Calculated properties

According to MACE-MPA-0 (machine-learned potential), ZrAu2Zn [P4/mmm] has a G<sub>VRH</sub> of 35.01 GPa, a VRH Young's modulus of 95.65 GPa, a C11 of 138.2 GPa, a C12 of 113.2 GPa, a C13 of 105.2 GPa and a C33 of 148.7 GPa. At the AM05 level, ordered Si<sub>0.5</sub>Ge<sub>0.25</sub>Sn<sub>0.25</sub> [P3m1] (remark: doubtful: the average over energy may be far from the value at the Fermi level itself, and can even change the other way) shows a DOS within ~0.2 eV of E<sub>F</sub> of 0.121 states/eV per atom.